Simulation summary

| formula | symmetry | case | functional | remark | result |
|---|---|---|---|---|---|
| K3CoO4 | I-42m | - | r2SCAN+rVV10 | - | V/N 17.4 A^3/atom |
| EuAcBe₂Si₂ | P6₃/mmc, No. 194 | - | DFT-r2SCAN | - | formation energy per atom -0.48 eV per atom |
| LaYO₂I₂ | Pmma, No. 51 | - | HSE06+D3 | - | magnetic moment per atom 0.00 μB per atom |
| Li₃Fe₅S₈ | P-4, No. 81 | - | r2SCAN+rVV10 | - | V/N 19.1 A^3/atom |
| TmCu4In | F-43m | - | DFT-PBE | 4f moments left out | magnetic moment per atom 0.00 μB per atom |
| NaCaAs | P-62m | start: HSE06 | GW (G₀W₀@HSE06) | - | calculated band gap 2.09 eV |
| RbBa₂InS₄ | Ama2, No. 40 | - | DFT-r2SCAN | - | magnetic moment per atom 0.00 μB per atom |
| CeZnSi | P6₃/mmc, No. 194 | - | DFT-PBE | - | largest local moment 0.66 μ_B; μ_0M 0.00 T; absolute DOS spin polarization at E_F 0.0 %; energy of the lowest non-ferromagnetic order relative to the ferromagnetic state -8 meV per magnetic atom |